Calculated properties

BEEF-vdW predicts that Ni6CuAgIn4 (space group I4/mmm) has an E_form of -0.01 eV/atom.